According to r²SCAN, bismuth-doped ZrO2 in the polar Pca2_1 phase, Bi on 18.8% of cation sites with compensating V_O on 4.69% of O sites (zero external stress, random alloy modelled by one Zr26Bi6O61 SQS) (remark: not checked against measurements; a more distorted form of the stress-free polar phase is lower; uncertain, as one strain is very soft) has a bulk modulus K (VRH) of 154 GPa and an isotropic aggregate shear modulus, (G_V + G_R)/2 of 68 GPa.